Computed values

SnGeS2 in No. 26, atomically thin sheet, 4 ML by HSE06@PBE (remark: doubtful) → electron affinity 2.97 eV
PbCdSSe in No. 160, (11-20) facet, 6.3 Å thick by DFT-r2SCAN → electron affinity 3.63 eV
CsKSnCl6 in F-43m, (110) surface, 14.9 Å film by PBE+D3(BJ) → electron affinity 4.71 eV
KBiS2 (potassium bismuth sulfide) in No. 166, (11-20) facet, 10.4 Å thick by PBEsol+D3(BJ) → electron affinity 3.21 eV
zinc-blende gallium phosphide in No. 216, (110) facet, 11.7 Å thick by PBE0@PBE → electron affinity 3.61 eV; vs measured: electron affinity = 3.45 eV (single crystal, (110) face, cleaved surface, approximate preliminary value, photoemission)
SnPb2SeTe2 in No. 164, (11-20) facet, 4.4 Å thick by DFT-r2SCAN → electron affinity 3.39 eV
trirutile-type magnesium tantalate, (001) facet, 9.2 Å thick by DFT-PBE → electron affinity 5.10 eV
wurtzite zinc selenide, (10-10) facet, 14.0 Å thick by HSE06@PBE → electron affinity 3.89 eV; vs measured: ZnSe (F-43m): electron affinity = 4.09 eV (approximate value)
Sr2CN2Cl2 in No. 12, (010) facet, 6.3 Å thick by revPBE+D3(BJ) → electron affinity 1.41 eV
CuInTe2 (copper indium telluride) in No. 115, atomically thin sheet, 5 ML by PBEsol+D3(BJ) → electron affinity 4.08 eV
Zn2PI, S dopant on a P site (S_P) in a sheet, 1-in-9 replacement by DFT-PBE (remark: doubtful) → electron affinity 3.58 eV
In4Ga2TeSe5, atomically thin sheet by DFT-HSE06 → electron affinity 3.95 eV
CaFI in P63/mmc, (11-20) surface, 8.3 Å film by DFT-PBE → electron affinity 2.19 eV
Al2NP in No. 156, (11-20) facet, 5.2 Å thick by DFT (LDA) → electron affinity 4.09 eV
LiInSe2 in Pna21, (010) surface, 4.3 Å film by DFT-PBE → electron affinity 3.94 eV
MgSbSe3 in No. 148, atomically thin sheet, 3 ML by PBE+D3 → electron affinity 4.95 eV
GaS (gallium(II) sulfide) in No. 186, atomically thin sheet, 2 ML by r²SCAN+D3(BJ) → electron affinity 3.83 eV
BNbO4 in No. 141, (110) facet, 4.4 Å thick by HSE06@PBE → electron affinity 4.45 eV
Hf3ZrSe8 in No. 10, atomically thin sheet, 2 ML by optB88-vdW → electron affinity 5.30 eV
Sn5Ge5H4, atomically thin sheet by PBE+D3(BJ) → electron affinity 4.14 eV
Cs2BrI in No. 123, (110) facet, 12.4 Å thick by DFT-PBE → electron affinity 1.42 eV
In2WO6 in No. 136, (001) facet, 4.8 Å thick by DFT-HSE06 → electron affinity 3.71 eV
Li2O in Fm-3m, (110) surface, 14.7 Å film by DFT-PBE → electron affinity 1.43 eV
ScGeBiTe4 in R3m, sheet, 1 layer by rev-vdW-DF2 (remark: doubtful) → electron affinity 5.04 eV
chalcopyrite copper gallium diselenide in No. 122, (110) facet, 6.0 Å thick by DFT-PBE → electron affinity 4.53 eV; vs measured: CuGaSe2 (I-42d): electron affinity = 4 eV
Cs3HF2 in No. 71, (001) facet, 6.4 Å thick by DFT-r2SCAN → electron affinity 0.32 eV
YScInN3, (010)-oriented slab, ~7 Å thick, indexed on the ordered crystal's axes, outermost Y replaced by Bi by vdW-DF-C09 → electron affinity 3.10 eV
Pb3Bi2Sb4Te12, atomically thin sheet by DFT-PBE → electron affinity 4.41 eV
ZrO2, (001) film, about 14 Å thick by DFT-PBE → electron affinity 2.82 eV
BSbO4 in No. 141, (110) facet, 4.4 Å thick by DFT-PBEsol → electron affinity 6.50 eV
TiO2-II in Pbcn, (100) surface, 4.5 Å film by DFT (LDA) → electron affinity 5.13 eV; vs measured: TiO2 (phase not stated): electron affinity = 4.1 eV
PbO in P4/nmm, sheet, 1 layer by r²SCAN+rVV10 → electron affinity 1.73 eV